Simulation summary

## Mn2Rh4Ir3 (space group C2/m)
r²SCAN results
average volume of manganese atoms by Bader partitioning: 9.5 Å3
average volume of rhodium atoms by Bader partitioning: 14.2 Å3
average volume of iridium atoms by Bader partitioning: 16.1 Å3

## MnNiP4 (space group P2/m, no. 10)
r²SCAN results
average volume of manganese atoms by Bader partitioning: 9.3 Å3
average volume of nickel atoms by Bader partitioning: 10.2 Å3
average volume of phosphorus atoms by Bader partitioning: 14.8 Å3

## Y8PdAg2 (space group C2/m)
r²SCAN results
average volume of yttrium atoms by Bader partitioning: 22.4 Å3
average volume of palladium atoms by Bader partitioning: 43.0 Å3
average volume of silver atoms by Bader partitioning: 41.0 Å3

## Y2PtSe (space group R-3m, no. 166)
r²SCAN results
average volume of yttrium atoms by Bader partitioning: 15.6 Å3
average volume of platinum atoms by Bader partitioning: 34.0 Å3
average volume of selenium atoms by Bader partitioning: 32.9 Å3

## Tl2Lu3Cu5S8 (space group Cm, no. 8)
r²SCAN results
average volume of thallium atoms by Bader partitioning: 26.9 Å3
average volume of lutetium atoms by Bader partitioning: 13.4 Å3
average volume of copper atoms by Bader partitioning: 13.4 Å3
average volume of sulfur atoms by Bader partitioning: 24.0 Å3

## NaTlCrO4 (space group P21/m, no. 11)
r²SCAN results
average volume of sodium atoms by Bader partitioning: 8.7 Å3
average volume of thallium atoms by Bader partitioning: 30.7 Å3
average volume of chromium atoms by Bader partitioning: 7.0 Å3
average volume of oxygen atoms by Bader partitioning: 17.5 Å3

## NaBaAs2 (space group Pnma, no. 62)
r2SCAN+rVV10 results
average volume of sodium atoms by Bader partitioning: 10.2 Å3
average volume of barium atoms by Bader partitioning: 29.6 Å3
average volume of arsenic atoms by Bader partitioning: 35.8 Å3

## YSc7 (space group Fm-3m, no. 225)
r²SCAN results
average volume of yttrium atoms by Bader partitioning: 25.2 Å3
average volume of scandium atoms by Bader partitioning: 24.7 Å3